DFT results

## Zn3Mo2O9 in P2_1/m
r²SCAN+rVV10 results
bulk elastic modulus: 54 GPa

## NaCuHfSe3 in Pnma
r2SCAN meta-GGA results
bulk elastic modulus: 39 GPa

## Sr2ScGaO5 in Ima2
r2SCAN meta-GGA results
bulk elastic modulus: 123 GPa

## HfTiRe in Imma
r2SCAN meta-GGA results
bulk elastic modulus: 186 GPa

## ScZr2N2 in Immm
r2SCAN meta-GGA results
bulk elastic modulus: 162 GPa

## hexagonal LiZnSb
r2SCAN meta-GGA results
bulk elastic modulus: 51 GPa

## YRh3 in P6_3/mmc
r2SCAN meta-GGA results
bulk elastic modulus: 181 GPa

## HfTeSe4 in P2/m
r²SCAN+D4 results
bulk elastic modulus: 29 GPa

## CeRuGa2 in P2_1/m
r2SCAN meta-GGA results
bulk elastic modulus: 107 GPa

## Ti2MoIr in Fm-3m
DFT-LDA results
bulk elastic modulus: 240 GPa

## La24DyGa7O48 in Cm
r2SCAN meta-GGA results
bulk elastic modulus: 122 GPa

## Sr2InAl3 in Cm
r2SCAN meta-GGA results
bulk elastic modulus: 46 GPa

## Pb7GaTi8O24 in P4mm
r2SCAN meta-GGA results
bulk elastic modulus: 72 GPa

## In11RhMo12O48 in Cmmm
r²SCAN+U results
bulk elastic modulus: 212 GPa

## Sr6YGa(BO3)6 in R-3
r2SCAN meta-GGA results
bulk elastic modulus: 91 GPa

## LaNiSn2 in Cmcm
r2SCAN meta-GGA results
bulk elastic modulus: 83 GPa

## Sr6Ga3O in Cmc21
r2SCAN meta-GGA results
bulk elastic modulus: 24 GPa

## Li3FeCr2O6 in C2/m
r²SCAN+U results
bulk elastic modulus: 136 GPa

## Os7B3 in P6_3mc
r2SCAN meta-GGA results
bulk elastic modulus: 366 GPa

## Hf4Co7Ge6 in Im-3m
r2SCAN meta-GGA results
bulk elastic modulus: 175 GPa

## Sc2AsSe in P63/mmc
r2SCAN meta-GGA results
bulk elastic modulus: 89 GPa

## BaPtSn in P2_13
r2SCAN meta-GGA results
bulk elastic modulus: 57 GPa

## La2Mn3ZnGe4 in P-4m2
r2SCAN meta-GGA results
bulk elastic modulus: 80 GPa

## PbGa2O4 in Ama2
r2SCAN meta-GGA results
bulk elastic modulus: 67 GPa

## Cu2Cd3Cl8 in C2/m
r²SCAN+rVV10 results
bulk elastic modulus: 31 GPa

## defect chalcopyrite CdGa2Te4
r²SCAN+rVV10 results
bulk elastic modulus: 33 GPa

## Sr3Hg3Sn2 in Cmcm
r2SCAN meta-GGA results
bulk elastic modulus: 40 GPa

## AgMoO2(AsO4) in P212121
r2SCAN meta-GGA results
bulk elastic modulus: 39 GPa

## Sc4CoNi2 in R-3m
r2SCAN meta-GGA results
bulk elastic modulus: 89 GPa

## Zr3N2 in R-3c
r2SCAN meta-GGA results
bulk elastic modulus: 206 GPa

## Ti3O3N2 in Cmcm
r2SCAN meta-GGA results
bulk elastic modulus: 198 GPa

## AlGeSe3 in R-3
r²SCAN+D4 results
bulk elastic modulus: 35 GPa